DFT results

We ran TASK on nitrogen vacancy near the Si₄O₅N₂/Si(001) interface (4.1 Å into the amorphous Si4O5N2 from interface 1, at a site bonded to 3 Si) (remark: one site in one model; a metastable level in HSE06; the defect moves or rebonds away from this site; includes a wider rearrangement of the stack; the same calculation in HSE06 missed its lab check) and found that its +1/0 CTL with respect to the VBM of Si is 0.54 eV. We ran r2SCAN on HSE06 geometries on the Hᵢ-P_C associate in 4H-SiC (4H polytype, charge +1, spin 1/2, on the hexagonal site of C, about Cs symmetry, nucleus: Si with 4 C at 1.87 to 1.89 Å, 4.08 Å from the atom with the most spin, mean of 2 alike) (remark: this charge is never the stable one) and found that its Voronoi spin population of the atom is 0.009 electrons. When a near-interface Ga vacancy in an a-Al₂O₃/a-InGa₃Zn₂O₈ stack (2.2 Å into the amorphous InGa3Zn2O8 from interface 1) is calculated with hybrid DFT (HSE06) (remark: one site in one model; the glass itself may hold the carrier; this method missed its lab check), the E(+2/+1) − E_V, with E_V of amorphous InGa₃Zn₂O₈ is 0.79 eV. When Cuᵢ in rhombohedral TiBaO₃ is calculated with DD-RSH-CAM (remark: a lower state may be missing; this method missed its lab check on levels), the zero-phonon line for hole capture in charge state +1 is 3.83 eV, the relaxation energy E_rel (hole capture, initial charge +1) is 1.54 eV, the mean energy of the phonons coupled to hole capture by a centre of charge +1 is 62 meV, the lower bound on the electron–phonon coupling strength (Huang–Rhys S) for hole capture at defect charge +1 is 24.7, the classical barrier height E_b for nonradiative h⁺ capture at q = +1 is 0.85 eV and the free-to-bound emission peak (radiative hole capture, initial q = +1) is 2.29 eV. We ran DFT (PBEsol) on the band of the O-H stretch of weakly hydrogen-bonded OH bonded to two Al (mixed with the O-H stretch of hydrogen-bonded OH bonded to two Al; one mode per cell) at the reacting site after the step O-H* + MoF6 → O-MoF5* + HF on hydroxylated α-Al₂O₃(0001) surface with 15.3 bridging OH groups per nm² (1.4 nm² cell) (remark: not checked against measurements; the product may have lower forms) and found that its IR band intensity per simulation cell (electric field along the surface normal) is 15 km/mol. When the reaction MoO2(acac)2 → C10H13MoO6* + H* (by C-H scission; MoO2(acac)2 = bis(acetylacetonato)dioxomolybdenum) on W(110) (clean surface) (1.48 nm² cell, gas at 10 Pa) is calculated with transition-state theory on r2SCAN+rVV10 (remark: this method missed its lab check on sticking probabilities; other bonds change too), the log k_b (base 10, backward reaction, s⁻¹) at 250 °C is 3.4 and the log10 of the probability of reaction per gas-surface collision at 250 °C is 0.0. We ran DFT (r2SCAN) on a Zn atom (neighbours O at 1.92, 2.00, 2.10, 2.14 and 2.21 Å; nearest metal Ga at 2.97 Å) in a-InGaZnO (In:Ga:Zn = 3:1:2) (defect-free, quenched sample 1) (remark: not checked against measurements; a learned potential made the glass) and found that its initial-state Zn 1s core-level binding energy shift relative to the Zn average in the defect-free film is -0.45 eV. When the reaction [C6H6N]* + Hf(MeCp)2Me2 → Me* + [C6H6N]Hf(MeCp)2Me (Hf(MeCp)2Me2 = dimethylbis(methylcyclopentadienyl)hafnium) at a full inhibitor layer of aniline (bound by aniline + OH* → C6H6N* + H2O; 4.2 per nm²), less one molecule per cell, on amorphous HfO₂ with 6.7 OH/nm² (1.19 nm² cell) is calculated with HSE06-D3(BJ)//r2SCAN+rVV10 (remark: not checked against measurements; from a constrained structure, not a true saddle; one patch of a glass that a learned potential made), the transition-state energy referenced to the reactants at infinite separation is 0.95 eV and the E_a from the adsorbed state is 1.86 eV. When Sb substituting for Ru at the I2 intrinsic stacking fault on (0001) in Ru [P6₃/mmc] is calculated with DFT (r2SCAN) (remark: this method missed its lab check; the reference site may not be converged), the Δγ per 1% of sites (dilute random solution estimate) is -46.7 mJ/m². We ran RPBE//rev-vdW-DF2 on the reaction Al(CH3CH(CH2)CH3)3F* → Al(CH3CH(CH2)CH3)3* + F* on Al-terminated Al3Ta(110) (remark: this method puts whole depositions too far uphill) and found that its reaction energy E_rxn, non-interacting separate adsorbates is 0.67 eV. When an O atom (bonded to 1 Si at 1.61 Å and 1 Sb at 1.96 Å with an angle of 151°; bonded to the added Sb; 0.1 Å into the amorphous SiO2 from the Si0.75Ge0.25/SiO2 interface at the channel's lower face) at a Si dangling bond (backed by two Ge and one O) with Sb in place of the Si (charge 0; at the Si0.75Ge0.25/SiO2 interface at the channel's lower face) in a stack of HfO₂/SiO₂ on strained Si₀.₇₅Ge₀.₂₅(001) lattice-matched in plane to Si is calculated with HSE06 ΔSCF (remark: atoms' shifts narrowly missed their lab check; one small model of the interface; the alloy is an ordered stand-in), the O 1s CLS vs. the same atom with the defect absent is -0.85 eV. We ran RPBE//r2SCAN+rVV10 on the reaction GaCl(g) → GaCl* (adsorption of a growth species) on clean Si(001) 2×1 (2.36 nm² cell) (remark: not checked against measurements) and found that its E_ads (negative for exothermic adsorption) is -0.80 eV. We ran a collision-limit estimate on CCSD(T)//PBE0-D3(BJ) on the gas-phase reaction InCl2(acac) → InCl(acac) + Cl (acac: acetylacetonato) (remark: not checked against measurements) and found that its upper-bound log10 k(p→∞) at 200 °C, with k in s⁻¹ is -25.0, its upper-bound log10 k(p→∞) at 300 °C, with k in s⁻¹ is -17.6 and its upper-bound log10 k(p→∞) at 400 °C, with k in s⁻¹ is -12.4. We ran PBE0-D3(BJ) on r2SCAN+rVV10 geometries on one CO2 molecule in borophosphosilicate glass (BPSG) with 3 B and 2 P atoms per 14 Si atoms (Si₂₈B₆P₄O₇₅ cell) (remark: not checked against measurements; the glass is a bond-switching model) and found that its activation energy for permeation, from the gas phase to the top of the easiest path through the glass (median of 5 cells) is 0.98 eV and its median diffusion barrier over 5 cells (highest point on the lowest-barrier path through the glass, relative to the lowest-energy site) is 1.36 eV. When gaseous SiMe2(SiH3) (name: dimethyl(silyl)silicon) is calculated with ωB97M-V//ωB97X-D3(BJ), the positive-ion energy change on relaxing from the neutral's geometry is -0.82 eV and the energy of the optimised anion relative to the vertically formed anion is -0.63 eV. We ran DFT (PBEsol) on a-Ru₈₀P₂₀ (melt-quenched) (remark: a learned potential made the glass) and found that its minimum P–P interatomic distance is 2.58 Å, its shortest d(P–Ru) is 2.18 Å and its minimum Ru–Ru interatomic distance is 2.40 Å.